Relaxed structures from a DFT study of these cases:
- P on Si's site with added H near the interface of Si4O5N2 on Si(001)
- P on Si's site near the interface of Si4O5N2 on Si(001)

They can include metastable forms and reference structures, such as a clean host or a free molecule. Learned potentials proposed many of the starting structures, and made any amorphous part.

A periodic cell (H7N22O54PSi153, charge +2), relaxed in r2SCAN:
237
Lattice="11.5491 0 0 0 11.5491 0 -0.5436 -0.5228 28.8671" pbc="T T T"
O 10.909 7.278 0.168
O 0.388 11.332 0.324
O 3.303 11.309 0.349
Si 10.292 11.41 0.494
Si 2.196 3.536 0.641
Si 9.292 3.833 0.567
O 5.15 6.003 0.6
Si 4.577 7.516 0.649
Si 4.949 11.24 0.617
Si 5.195 3.261 0.813
Si 9.462 7.43 0.994
Si 2.273 7.563 1.003
Si 1.841 11.331 1.126
Si 9.553 1.776 1.832
O 5.55 8.053 1.847
Si 5.47 5.21 2.037
Si 1.791 5.502 2.027
Si 9.537 9.562 1.961
Si 5.487 1.442 2.142
Si 1.834 1.811 2.245
Si 9.371 5.502 2.233
Si 5.528 9.642 2.293
Si 1.81 9.386 2.381
Si 7.572 1.699 3.284
Si 11.355 1.837 3.419
Si 11.398 5.531 3.421
Si 7.384 5.582 3.421
Si 7.608 9.635 3.397
Si 3.645 5.529 3.504
Si 11.326 9.442 3.506
Si 3.698 1.697 3.634
Si 3.675 9.539 3.74
Si 7.485 3.635 4.749
Si 7.491 7.59 4.705
Si 11.346 7.473 4.8
Si 11.366 11.421 4.797
Si 7.57 11.452 4.84
Si 3.694 3.658 4.923
Si 11.374 3.683 4.872
Si 3.694 7.48 4.875
Si 3.641 11.411 5.064
Si 9.4 7.519 6.126
Si 5.629 3.649 6.233
Si 1.747 3.653 6.244
Si 9.408 3.676 6.164
Si 1.723 7.517 6.172
Si 5.633 7.534 6.183
Si 9.474 11.432 6.194
Si 1.67 11.409 6.272
Si 5.644 11.386 6.254
Si 9.414 5.611 7.523
Si 9.45 9.465 7.498
Si 5.622 1.738 7.607
Si 1.721 1.755 7.63
Si 9.448 1.774 7.578
Si 1.713 5.614 7.567
Si 5.636 5.616 7.565
Si 1.709 9.431 7.551
Si 5.62 9.422 7.594
Si 3.681 1.719 8.929
Si 3.658 5.588 8.903
Si 7.536 5.587 8.938
Si 11.331 5.617 8.922
Si 3.637 9.435 8.911
Si 7.566 9.46 8.915
Si 11.346 9.486 8.901
Si 7.532 1.727 8.954
Si 11.354 1.769 8.964
P 3.578 7.506 10.232
Si 7.611 7.527 10.247
Si -0.181 7.58 10.246
Si -0.179 -0.167 10.315
Si 3.673 3.649 10.281
Si -0.184 3.689 10.294
Si 7.517 3.655 10.275
Si 3.658 11.341 10.321
Si 7.523 11.357 10.332
H 5.496 9.167 10.527
Si 5.582 7.916 11.465
Si 1.755 3.649 11.64
Si 9.43 3.646 11.621
Si 5.595 3.737 11.631
Si 1.726 7.543 11.639
Si 9.482 7.601 11.649
Si 1.752 -0.165 11.693
Si 9.454 -0.153 11.686
Si 5.572 -0.144 11.694
Si 5.535 5.789 12.789
Si 9.494 5.611 12.852
Si 5.557 1.798 13.014
Si 1.763 5.58 12.957
Si 1.739 1.757 13.07
Si 9.444 1.765 13.055
Si 1.83 9.464 13.07
Si 9.451 9.504 13.082
Si 5.629 9.587 13.208
Si 7.51 5.855 14.014
Si -0.203 5.449 14.26
Si 3.697 5.735 14.29
Si 3.668 1.844 14.437
Si 7.479 1.762 14.382
Si -0.139 9.417 14.388
Si -0.19 1.709 14.451
Si 3.707 9.495 14.566
Si 7.582 9.669 14.56
Si 7.308 3.914 15.25
Si -0.121 7.376 15.532
Si 7.532 7.585 15.604
Si 3.612 3.85 15.723
Si -0.179 -0.24 15.81
Si 3.726 -0.059 15.834
Si -0.257 3.622 15.834
Si 3.729 7.503 15.892
Si 7.632 0.033 16.077
Si 9.061 3.892 16.732
Si 5.62 4.48 16.797
Si 9.489 7.104 16.784
Si 1.678 6.904 16.946
Si 1.738 0.199 17.043
H 1.689 1.696 17.032
Si 5.78 6.83 16.959
Si 1.702 4.397 17.077
Si 5.579 -0.018 17.323
N 9.291 5.447 17.407
Si 9.685 -0.021 17.49
O 8.284 2.781 17.73
O 1.359 7.875 18.232
O 5.366 10.128 18.205
O 6.046 3.975 18.33
N 5.644 1.37 18.424
N 9.771 7.651 18.415
O 10.251 1.143 18.528
O 2.008 3.715 18.541
O 6.286 6.99 18.509
O 9.461 10.249 18.459
Si 6.901 2.615 18.598
Si 9.702 6.021 18.953
Si 1.849 -0.038 19.381
O 11.139 5.461 19.45
Si 9.381 8.952 19.429
O 3.415 8.682 19.549
N 3.566 -0.087 19.61
Si 4.431 9.953 19.554
Si 1.808 8.394 19.697
Si 4.542 1.339 19.799
Si 7.136 7.069 19.897
Si 10.874 1.342 20.041
N 1.052 1.505 19.953
Si 1.933 3.053 20.034
N 7.796 8.672 20.019
O 7.426 2.319 20.087
N 8.485 5.929 20.122
N 1.189 10.008 20.066
N 3.49 2.539 20.578
O 1.358 7.117 20.677
O 7.563 -0.298 20.802
Si 0.447 5.716 20.816
O 10.371 9.04 20.761
O 5.411 9.715 20.814
O 10.605 0.01 20.904
O 10.155 2.523 20.891
H 6.136 6.835 20.938
O 1.33 4.312 20.961
Si 7.015 9.752 21.079
Si 7.062 1.193 21.227
Si -0.107 10.209 21.189
N 5.381 1.177 21.34
Si 9.015 5.653 21.733
N 10.751 5.877 22.027
H 2.918 0.529 22.088
Si 3.894 1.622 22.082
O 8.626 4.164 22.226
Si 9.262 2.684 22.263
O 8.009 1.661 22.447
O 8.1 6.704 22.555
O 7.314 9.278 22.612
O 0.526 10.379 22.68
Si 7.229 7.821 23.322
O 5.642 7.429 23.37
O 10.187 2.452 23.558
O 3.961 2.047 23.656
H 1.249 4.717 23.742
Si 10.961 6.161 23.72
O 10.8 7.744 24.08
Si 1.005 10.892 24.17
H 7.069 4.378 24.332
N 0.859 5.456 24.313
O 3.225 8.091 24.342
O 2.516 -0.07 24.365
O 9.647 5.531 24.457
O 0.057 0.558 24.644
Si 4.704 7.509 24.686
Si 3.582 1.033 24.914
Si 10.484 1.671 24.938
N 7.835 7.745 24.926
N 0.877 9.486 25.135
N 7.108 4.945 25.169
Si 8.383 6.08 25.314
Si 10.905 8.754 25.349
O 4.911 0.262 25.43
O 4.596 6.023 25.374
O 9.788 9.915 25.44
Si 2.193 8.499 25.547
O 9.2 0.926 25.593
N 5.378 8.612 25.828
O 10.986 2.788 25.983
Si 1.347 5.546 25.965
Si 7.06 8.825 26.039
N 7.272 10.547 26.032
O 3.027 1.942 26.136
Si 5.729 5.141 26.16
O 1.806 7.074 26.224
Si 8.898 11.021 26.235
O 2.473 4.467 26.407
Si 5.933 -0.088 26.653
O 10.876 7.915 26.731
O 2.954 9.371 26.669
N 5.095 3.666 26.794
N 8.866 6.145 26.945
Si 3.401 3.278 27.003
N 0.004 5.252 27.018
Si 4.452 9.092 27.172
O 6.494 1.287 27.308
Si -0.401 3.614 27.349
O 6.284 6.022 27.423
Si 10.455 6.507 27.423
O 7.451 8.374 27.562
O 9.226 11.027 27.836
Si 6.08 2.744 27.914
Si 7.619 6.785 27.939
N 5.098 10.531 27.888
O 0.714 2.817 28.202
O 4.379 7.887 28.235
O 9.896 3.588 28.345
O 7.426 3.438 28.486
H 1.201 7.289 28.521
N 3.189 2.967 28.73

A periodic cell (H7N22O54PSi153, charge +2), relaxed in r2SCAN:
237
Lattice="11.5491 0 0 0 11.5491 0 -0.5436 -0.5228 28.8671" pbc="T T T"
O 10.903 7.293 0.17
O 0.385 11.349 0.307
O 3.298 11.322 0.329
Si 10.29 11.417 0.487
Si 2.192 3.55 0.643
Si 9.286 3.845 0.564
O 5.147 6.02 0.59
Si 4.568 7.531 0.647
Si 4.941 11.248 0.613
Si 5.194 3.277 0.812
Si 9.454 7.443 0.996
Si 2.265 7.58 1
Si 1.838 11.346 1.115
Si 9.542 1.784 1.804
O 5.533 8.061 1.853
Si 9.538 9.576 1.946
Si 5.464 5.226 2.027
Si 1.782 5.519 2.009
Si 5.479 1.451 2.127
Si 1.829 1.821 2.23
Si 9.363 5.512 2.225
Si 5.523 9.658 2.276
Si 1.807 9.412 2.367
Si 7.566 1.711 3.264
Si 11.335 1.846 3.397
Si 11.391 5.546 3.412
Si 7.376 5.596 3.412
Si 7.606 9.646 3.377
Si 3.637 5.551 3.49
Si 11.323 9.447 3.495
Si 3.695 1.716 3.621
Si 3.676 9.563 3.727
Si 7.481 3.645 4.732
Si 7.488 7.604 4.689
Si 7.565 -0.082 4.818
Si 11.357 3.688 4.842
Si 11.33 7.489 4.788
Si 11.338 11.435 4.77
Si 3.691 3.679 4.902
Si 3.684 7.505 4.852
Si 3.633 11.44 5.043
Si 1.714 7.524 6.148
Si 9.389 7.519 6.126
Si 1.651 -0.107 6.228
Si 1.731 3.65 6.207
Si 5.626 3.663 6.22
Si 9.399 3.683 6.155
Si 5.627 7.546 6.161
Si 5.64 11.408 6.23
Si 9.457 11.426 6.193
Si 1.683 5.607 7.518
Si 5.646 5.638 7.549
Si 9.397 5.615 7.526
Si 1.654 9.471 7.483
Si 9.413 9.456 7.51
Si 1.713 1.768 7.612
Si 5.624 1.754 7.594
Si 9.447 1.778 7.565
Si 5.613 9.443 7.558
Si 3.637 5.565 8.833
Si 3.593 9.518 8.808
Si 3.679 1.726 8.912
Si 7.535 1.738 8.942
Si 11.331 5.615 8.911
Si 7.518 9.474 8.945
Si 11.337 9.502 8.888
Si 11.355 1.776 8.955
Si 7.525 5.602 8.959
P 3.408 7.557 10.04
Si -0.147 7.591 10.221
Si -0.175 -0.158 10.312
Si 7.537 -0.171 10.335
Si -0.183 3.693 10.291
Si 3.666 3.658 10.275
Si 7.534 3.658 10.277
Si 7.648 7.542 10.299
Si 3.661 11.352 10.312
H 4.618 7.588 10.824
Si 1.756 3.639 11.64
Si 5.606 3.601 11.612
Si 9.44 3.645 11.627
Si 1.723 7.559 11.645
Si 9.565 7.627 11.647
Si 1.759 -0.164 11.69
Si 9.468 -0.147 11.695
Si 5.589 11.326 11.673
Si 6.141 7.524 12.089
Si 9.517 5.627 12.832
Si 5.444 5.543 12.911
Si 1.774 5.573 12.948
Si 5.557 1.705 13.037
Si 1.747 1.751 13.077
Si 9.452 1.771 13.066
Si 1.859 9.474 13.071
Si 9.495 9.516 13.099
Si 5.705 9.544 13.243
Si 7.558 5.941 14.022
Si -0.194 5.46 14.256
Si 7.487 1.772 14.384
Si 3.645 5.672 14.383
Si -0.101 9.428 14.409
Si -0.181 1.709 14.455
Si 3.67 1.804 14.455
Si 3.736 9.454 14.562
Si 7.647 9.709 14.605
Si 7.29 3.947 15.239
Si -0.113 7.379 15.54
Si 7.538 7.627 15.656
Si -0.163 -0.229 15.828
Si 3.739 -0.099 15.841
Si -0.26 3.626 15.829
Si 3.589 3.792 15.787
Si 3.725 7.491 15.92
Si 7.653 0.07 16.106
Si 9.066 3.911 16.713
Si 5.603 4.486 16.803
Si 9.504 7.112 16.802
H 1.76 1.681 17.043
Si 5.775 6.833 16.98
Si 1.671 6.89 16.97
Si 1.757 0.181 17.059
Si 1.684 4.379 17.104
Si 5.587 -0.021 17.33
N 9.301 5.452 17.412
Si 9.698 -0.015 17.506
O 8.266 2.784 17.675
O 1.358 7.87 18.247
O 5.378 10.128 18.216
O 6.057 3.983 18.327
N 5.634 1.38 18.414
N 9.787 7.65 18.43
O 10.248 1.157 18.537
O 6.281 6.984 18.526
O 9.475 10.248 18.465
Si 6.902 2.614 18.581
O 1.97 3.71 18.57
Si 9.711 6.019 18.965
Si 1.853 -0.044 19.399
Si 9.389 8.953 19.441
O 11.147 5.456 19.46
N 3.572 -0.087 19.613
O 3.418 8.684 19.551
Si 4.436 9.954 19.563
Si 1.811 8.39 19.713
Si 4.541 1.346 19.799
Si 7.141 7.067 19.912
N 1.053 1.493 19.969
N 7.8 8.671 20.019
Si 10.875 1.343 20.053
O 7.454 2.305 20.056
Si 1.925 3.047 20.062
N 8.488 5.927 20.126
N 1.192 10.004 20.082
N 3.489 2.539 20.584
O 1.365 7.11 20.688
O 7.568 -0.299 20.789
Si 0.448 5.712 20.834
O 10.374 9.04 20.774
O 5.415 9.715 20.821
O 10.595 0.005 20.902
O 10.166 2.531 20.898
H 6.137 6.836 20.949
O 1.325 4.304 20.989
Si 7.021 9.754 21.081
Si 7.077 1.195 21.212
Si -0.107 10.212 21.203
N 5.397 1.195 21.328
Si 9.015 5.658 21.743
N 10.748 5.883 22.033
H 2.953 0.514 22.091
Si 3.91 1.623 22.088
O 8.62 4.168 22.225
Si 9.268 2.692 22.269
O 8.018 1.662 22.433
O 8.095 6.717 22.548
O 7.324 9.287 22.612
O 0.525 10.4 22.687
Si 7.228 7.831 23.327
O 5.641 7.445 23.366
O 10.188 2.464 23.563
O 3.97 2.058 23.654
Si 10.96 6.171 23.728
H 1.21 4.686 23.767
O 10.808 7.753 24.082
Si 1.004 10.91 24.181
H 7.067 4.386 24.332
N 0.857 5.462 24.313
O 3.223 8.106 24.336
O 2.515 -0.051 24.363
O 9.637 5.543 24.45
O 0.057 0.577 24.651
Si 4.702 7.522 24.684
Si 3.584 1.048 24.919
Si 10.482 1.687 24.948
N 7.836 7.756 24.926
N 0.876 9.501 25.137
N 7.103 4.958 25.165
Si 8.379 6.089 25.318
O 4.912 0.274 25.426
O 4.592 6.035 25.365
Si 10.904 8.769 25.352
O 9.786 9.929 25.426
Si 2.194 8.514 25.543
O 9.196 0.938 25.591
N 5.376 8.622 25.825
O 10.979 2.809 25.985
Si 1.344 5.559 25.968
Si 7.057 8.837 26.04
N 7.269 10.558 26.024
O 3.024 1.959 26.132
Si 5.724 5.152 26.158
O 1.798 7.089 26.212
Si 8.895 11.03 26.23
O 2.471 4.48 26.405
Si 5.932 -0.076 26.653
O 10.868 7.932 26.732
O 2.956 9.383 26.663
N 5.091 3.679 26.791
N 8.864 6.156 26.945
Si 3.397 3.294 27.008
N 0.003 5.269 27.02
Si 4.452 9.105 27.171
O 6.492 1.302 27.303
Si -0.402 3.631 27.355
O 6.281 6.039 27.414
Si 10.452 6.522 27.427
O 7.45 8.386 27.559
O 9.223 11.028 27.827
Si 6.078 2.759 27.913
Si 7.615 6.797 27.94
N 5.098 10.543 27.883
O 0.715 2.83 28.197
O 4.377 7.9 28.232
O 9.896 3.61 28.349
O 7.427 3.457 28.472
H 1.197 7.31 28.516
N 3.186 2.983 28.729

A periodic cell (H7N22O54PSi153, charge +2), relaxed in r2SCAN:
237
Lattice="11.5491 0 0 0 11.5491 0 -0.5436 -0.5228 28.8671" pbc="T T T"
O 10.908 7.286 0.163
O 0.39 11.342 0.294
O 3.303 11.318 0.319
Si 10.296 11.413 0.481
Si 2.194 3.548 0.636
Si 9.293 3.839 0.56
O 5.151 6.016 0.584
Si 4.571 7.527 0.639
Si 4.945 11.245 0.606
Si 5.196 3.273 0.808
Si 9.459 7.439 0.99
Si 2.268 7.577 0.989
Si 1.842 11.341 1.103
Si 9.556 1.78 1.805
O 5.535 8.057 1.848
Si 9.546 9.572 1.94
Si 5.468 5.224 2.021
Si 1.785 5.518 1.999
Si 5.482 1.447 2.121
Si 1.834 1.817 2.215
Si 9.37 5.509 2.22
Si 5.527 9.654 2.268
Si 1.813 9.408 2.356
Si 7.574 1.708 3.253
Si 11.355 1.842 3.398
Si 11.399 5.546 3.407
Si 7.382 5.594 3.403
Si 7.611 9.644 3.367
Si 3.64 5.549 3.482
Si 11.333 9.444 3.488
Si 3.692 1.713 3.61
Si 3.68 9.559 3.718
Si 7.488 3.64 4.72
Si 7.495 7.602 4.678
Si 7.573 -0.083 4.805
Si 11.377 3.69 4.838
Si 3.689 7.503 4.845
Si 11.345 7.489 4.785
Si 11.363 11.428 4.769
Si 3.689 3.676 4.891
Si 3.631 11.437 5.032
Si 9.412 3.677 6.135
Si 5.632 7.544 6.149
Si 9.4 7.522 6.111
Si 1.744 3.66 6.218
Si 5.626 3.654 6.199
Si 1.727 7.523 6.155
Si 1.668 11.418 6.246
Si 5.641 11.414 6.207
Si 9.473 11.432 6.17
Si 1.707 5.621 7.544
Si 5.647 5.625 7.524
Si 9.426 5.609 7.497
Si 1.69 9.445 7.525
Si 5.616 9.454 7.53
Si 9.443 9.469 7.482
Si 1.712 1.764 7.601
Si 5.621 1.752 7.58
Si 9.452 1.778 7.551
Si 3.672 1.729 8.896
Si 7.534 1.742 8.923
Si 11.355 1.774 8.946
Si 3.67 5.582 8.861
Si 7.543 5.578 8.899
Si 11.336 5.617 8.914
Si 3.645 9.485 8.854
Si 7.534 9.499 8.88
Si 11.342 9.49 8.893
Si -0.187 7.586 10.242
P 3.6 7.553 10.182
Si 7.588 7.555 10.184
Si -0.183 -0.16 10.303
Si 3.641 -0.186 10.299
Si 7.539 -0.168 10.313
Si -0.186 3.688 10.285
Si 3.669 3.65 10.267
Si 7.528 3.658 10.263
Si 5.562 7.309 11.343
Si 5.571 -0.122 11.639
Si 1.753 3.645 11.631
Si 5.6 3.625 11.605
Si 9.433 3.64 11.614
Si 9.459 7.604 11.645
Si 1.745 -0.16 11.688
Si 9.458 -0.144 11.685
Si 1.734 7.551 11.65
H 5.571 8.477 12.446
Si 9.473 5.608 12.839
Si 5.504 5.587 12.869
Si 5.56 1.757 13.048
Si 1.755 5.572 12.955
Si 1.736 1.759 13.071
Si 9.441 1.769 13.061
Si 1.815 9.476 13.068
Si 9.447 9.51 13.073
Si 5.603 9.842 13.36
Si 7.506 5.816 14.026
Si -0.222 5.452 14.249
Si 3.664 5.686 14.328
Si 7.487 1.75 14.397
Si -0.15 9.412 14.396
Si -0.191 1.712 14.451
Si 3.658 1.828 14.451
Si 3.649 9.492 14.613
Si 7.618 9.677 14.601
Si 7.308 3.896 15.284
Si -0.134 7.369 15.535
Si 7.509 7.565 15.602
Si -0.187 -0.238 15.812
Si -0.272 3.622 15.838
Si 3.596 3.822 15.767
Si 3.71 -0.051 15.871
Si 3.725 7.476 15.906
Si 7.634 0.045 16.108
Si 9.056 3.88 16.75
Si 5.612 4.462 16.815
Si 9.478 7.096 16.787
H 1.672 1.696 17.04
Si 5.774 6.814 16.974
Si 1.662 6.89 16.956
Si 1.715 0.199 17.066
Si 1.684 4.381 17.09
Si 5.577 -0.02 17.345
N 9.284 5.442 17.412
Si 9.69 -0.024 17.503
O 8.287 2.77 17.758
O 1.355 7.873 18.234
O 5.361 10.121 18.213
O 6.042 3.971 18.35
N 5.641 1.368 18.439
N 9.761 7.648 18.413
O 10.259 1.139 18.532
O 6.284 6.988 18.516
O 9.463 10.245 18.465
Si 6.899 2.613 18.62
O 1.976 3.705 18.556
Si 9.698 6.018 18.958
Si 1.842 -0.043 19.403
Si 9.376 8.946 19.436
O 11.137 5.461 19.451
N 3.561 -0.092 19.615
O 3.41 8.677 19.551
Si 4.425 9.947 19.564
Si 1.802 8.388 19.703
Si 4.536 1.336 19.814
Si 7.133 7.066 19.908
N 1.045 1.495 19.973
N 7.79 8.671 20.022
Si 10.867 1.335 20.054
O 7.415 2.322 20.11
Si 1.922 3.047 20.051
N 8.481 5.926 20.125
N 1.184 10.001 20.075
N 3.484 2.538 20.584
O 1.355 7.11 20.678
O 7.553 -0.296 20.804
Si 0.439 5.712 20.824
O 10.369 9.03 20.764
O 5.407 9.711 20.821
O 10.59 -0.003 20.904
O 10.143 2.518 20.894
H 6.127 6.831 20.941
O 1.32 4.306 20.974
Si 7.011 9.752 21.085
Si 7.053 1.19 21.246
Si -0.114 10.202 21.199
N 5.372 1.173 21.353
Si 9.009 5.652 21.74
N 10.744 5.877 22.028
H 2.908 0.531 22.093
Si 3.884 1.624 22.095
O 8.615 4.162 22.226
Si 9.255 2.684 22.271
O 8.004 1.656 22.462
O 8.092 6.711 22.547
O 7.316 9.282 22.614
O 0.524 10.387 22.682
Si 7.225 7.824 23.325
O 5.638 7.436 23.362
O 10.19 2.457 23.556
O 3.95 2.058 23.661
Si 10.959 6.165 23.721
H 1.215 4.688 23.755
O 10.803 7.749 24.073
Si 1.004 10.9 24.176
H 7.07 4.377 24.33
N 0.858 5.459 24.306
O 3.223 8.099 24.332
O 2.515 -0.064 24.365
O 9.638 5.537 24.447
O 0.058 0.568 24.642
Si 4.701 7.515 24.681
Si 3.578 1.04 24.922
Si 10.483 1.679 24.941
N 7.835 7.749 24.923
N 0.875 9.492 25.132
N 7.104 4.951 25.162
Si 8.379 6.083 25.314
Si 10.903 8.761 25.345
O 4.913 0.272 25.42
O 4.593 6.029 25.364
O 9.787 9.922 25.424
Si 2.193 8.506 25.54
O 9.198 0.932 25.586
N 5.376 8.618 25.819
O 10.982 2.801 25.977
Si 1.346 5.552 25.96
Si 7.057 8.832 26.035
N 7.27 10.553 26.018
O 3.023 1.947 26.14
Si 5.725 5.146 26.155
O 1.803 7.081 26.21
Si 8.896 11.025 26.226
O 2.473 4.472 26.394
Si 5.934 -0.08 26.646
O 10.872 7.922 26.724
O 2.955 9.378 26.658
N 5.093 3.672 26.786
N 8.866 6.15 26.941
Si 3.399 3.288 27.004
N 0.005 5.261 27.011
Si 4.452 9.101 27.165
O 6.495 1.297 27.298
Si -0.399 3.623 27.346
O 6.284 6.032 27.41
Si 10.454 6.514 27.421
O 7.45 8.381 27.555
O 9.221 11.026 27.824
Si 6.08 2.753 27.91
Si 7.617 6.792 27.936
N 5.1 10.54 27.876
O 0.719 2.824 28.189
O 4.382 7.896 28.226
O 9.898 3.602 28.34
O 7.429 3.447 28.474
H 1.201 7.307 28.506
N 3.189 2.983 28.725

A periodic cell (H7N22O54PSi153, charge +2), relaxed in r2SCAN:
237
Lattice="11.5491 0 0 0 11.5491 0 -0.5436 -0.5228 28.8671" pbc="T T T"
O 10.908 7.288 0.167
O 3.302 11.329 0.325
O 0.391 11.354 0.302
Si 10.296 11.421 0.486
Si 2.196 3.553 0.64
Si 9.291 3.843 0.56
O 5.151 6.022 0.588
Si 4.573 7.533 0.644
Si 4.946 11.25 0.608
Si 5.197 3.276 0.81
Si 9.459 7.445 0.99
Si 2.269 7.585 0.994
Si 1.843 11.351 1.111
Si 9.555 1.789 1.811
O 5.534 8.063 1.854
Si 9.544 9.579 1.941
Si 5.469 5.228 2.023
Si 1.787 5.524 2.002
Si 5.483 1.453 2.127
Si 1.833 1.827 2.224
Si 9.363 5.514 2.217
Si 5.527 9.662 2.271
Si 1.812 9.416 2.36
Si 7.573 1.721 3.261
Si 11.352 1.858 3.407
Si 7.379 5.604 3.408
Si 11.391 5.553 3.398
Si 7.611 9.652 3.371
Si 3.643 5.558 3.485
Si 11.33 9.454 3.49
Si 3.694 1.725 3.617
Si 3.68 9.568 3.722
Si 7.488 3.654 4.73
Si 7.49 7.613 4.685
Si 7.573 -0.074 4.809
Si 11.37 3.711 4.846
Si 3.691 7.512 4.849
Si 11.329 7.49 4.775
Si 11.354 11.44 4.77
Si 3.695 3.688 4.899
Si 3.631 11.447 5.035
Si 1.712 7.512 6.132
Si 9.394 7.531 6.118
Si 9.468 -0.106 6.181
Si 1.744 3.695 6.218
Si 5.629 3.679 6.214
Si 9.408 3.702 6.151
Si 5.631 7.556 6.163
Si 1.663 11.429 6.241
Si 5.639 11.42 6.21
Si 9.412 5.631 7.522
Si 1.647 9.433 7.483
Si 5.616 9.472 7.545
Si 9.426 9.478 7.491
Si 1.692 1.79 7.581
Si 5.637 1.761 7.577
Si 9.451 1.794 7.556
Si 1.721 5.646 7.567
Si 5.651 5.646 7.55
Si 3.595 9.433 8.8
Si 3.668 1.816 8.857
Si 7.54 1.774 8.94
Si 3.686 5.647 8.902
Si 7.536 5.628 8.94
Si 11.338 5.628 8.916
Si 7.531 9.488 8.911
Si 11.333 9.485 8.893
Si 11.355 1.789 8.953
Si 3.376 -0.157 10.094
Si -0.181 7.586 10.248
Si -0.168 -0.157 10.296
Si 7.617 -0.15 10.306
Si -0.184 3.701 10.292
Si 3.67 3.697 10.282
Si 7.53 3.689 10.275
P 3.652 7.602 10.254
Si 7.537 7.579 10.264
H 4.77 11.057 10.774
Si 9.437 3.65 11.624
Si 1.754 3.662 11.638
Si 5.603 3.701 11.615
Si 1.745 7.559 11.644
Si 5.582 7.646 11.602
Si 9.466 7.607 11.642
Si 1.724 -0.163 11.737
Si 9.505 -0.151 11.708
Si 5.866 -0.141 11.883
Si 9.48 5.617 12.848
Si 5.511 5.692 12.858
Si 1.77 5.585 12.966
Si 1.742 1.779 13.082
Si 5.545 1.83 13.066
Si 9.452 1.773 13.066
Si 1.833 9.451 13.088
Si 9.466 9.489 13.087
Si 5.632 9.473 13.178
Si 7.51 5.798 14.038
Si -0.212 5.452 14.252
Si 3.686 5.68 14.335
Si 7.496 1.731 14.403
Si -0.136 9.409 14.41
Si -0.184 1.71 14.462
Si 3.655 1.815 14.475
Si 3.714 9.462 14.568
Si 7.595 9.608 14.556
Si 7.319 3.879 15.288
Si -0.118 7.362 15.545
Si 7.538 7.536 15.619
Si -0.169 -0.242 15.819
Si 3.736 -0.097 15.848
Si -0.259 3.621 15.843
Si 3.604 3.817 15.772
Si 3.733 7.472 15.906
Si 7.625 -0.013 16.077
Si 9.067 3.862 16.754
Si 5.622 4.448 16.818
Si 9.496 7.079 16.8
H 1.728 1.669 17.038
Si 5.782 6.8 16.975
Si 1.679 6.884 16.962
Si 1.747 0.17 17.056
Si 1.696 4.376 17.096
Si 5.584 -0.045 17.338
N 9.297 5.423 17.421
Si 9.694 -0.047 17.494
O 8.296 2.749 17.755
O 1.36 7.86 18.241
O 5.364 10.101 18.214
N 5.651 1.344 18.434
O 6.052 3.95 18.351
N 9.777 7.628 18.427
O 10.255 1.118 18.528
O 6.287 6.969 18.521
O 9.47 10.223 18.459
Si 6.908 2.591 18.616
O 1.982 3.696 18.56
Si 9.705 5.998 18.968
Si 1.849 -0.059 19.398
Si 9.385 8.93 19.439
O 11.142 5.437 19.461
N 3.567 -0.108 19.617
O 3.414 8.661 19.561
Si 4.43 9.931 19.567
Si 1.806 8.374 19.71
Si 4.544 1.318 19.81
Si 7.138 7.052 19.911
Si 10.869 1.322 20.047
N 1.048 1.48 19.964
N 7.797 8.656 20.022
O 7.424 2.304 20.107
Si 1.927 3.032 20.051
N 8.484 5.911 20.132
N 1.188 9.989 20.077
N 3.489 2.52 20.581
O 1.359 7.094 20.684
O 7.561 -0.311 20.801
Si 0.445 5.695 20.831
O 10.373 9.021 20.77
O 5.414 9.697 20.822
O 10.594 -0.013 20.903
O 10.148 2.505 20.89
H 6.133 6.821 20.947
O 1.326 4.288 20.981
Si 7.019 9.738 21.084
Si 7.061 1.175 21.244
Si -0.109 10.194 21.201
N 5.379 1.159 21.351
Si 9.013 5.639 21.746
N 10.748 5.865 22.034
H 2.917 0.517 22.094
Si 3.892 1.611 22.092
O 8.62 4.149 22.23
Si 9.262 2.671 22.269
O 8.013 1.641 22.46
O 8.096 6.698 22.555
O 7.325 9.272 22.614
O 0.528 10.382 22.684
Si 7.23 7.816 23.327
O 5.642 7.432 23.366
O 10.197 2.45 23.555
O 3.954 2.051 23.657
Si 10.962 6.161 23.726
H 1.224 4.689 23.761
O 10.804 7.745 24.078
Si 1.008 10.896 24.178
H 7.071 4.377 24.334
N 0.862 5.458 24.312
O 3.226 8.097 24.337
O 2.519 -0.068 24.368
O 9.643 5.531 24.456
O 0.062 0.563 24.647
Si 4.705 7.515 24.684
Si 3.581 1.038 24.921
Si 10.489 1.676 24.942
N 7.838 7.746 24.926
N 0.878 9.488 25.135
N 7.106 4.95 25.166
Si 8.383 6.081 25.318
Si 10.905 8.758 25.348
O 4.916 0.271 25.421
O 4.595 6.029 25.369
O 9.79 9.921 25.43
Si 2.196 8.504 25.544
O 9.202 0.931 25.588
N 5.38 8.619 25.821
O 10.988 2.799 25.979
Si 1.349 5.552 25.966
Si 7.061 8.832 26.035
N 7.273 10.553 26.021
O 3.026 1.946 26.139
Si 5.728 5.146 26.158
O 1.808 7.08 26.218
Si 8.899 11.025 26.229
O 2.475 4.471 26.399
Si 5.936 -0.079 26.647
O 10.874 7.92 26.728
O 2.958 9.378 26.662
N 5.094 3.672 26.788
N 8.867 6.15 26.946
Si 3.401 3.286 27.005
N 0.006 5.261 27.016
Si 4.456 9.103 27.167
O 6.497 1.297 27.3
Si -0.398 3.622 27.348
O 6.285 6.032 27.414
Si 10.456 6.513 27.425
O 7.453 8.383 27.556
O 9.222 11.031 27.828
Si 6.081 2.753 27.91
Si 7.618 6.794 27.937
N 5.101 10.543 27.879
O 0.719 2.825 28.195
O 4.388 7.9 28.231
O 9.897 3.602 28.34
O 7.429 3.45 28.472
H 1.2 7.316 28.512
N 3.19 2.983 28.727
